Ga$_{3}$VO$_{7}$ in No. 160; r2SCAN50; computed minimum direct energy gap 8.655 eV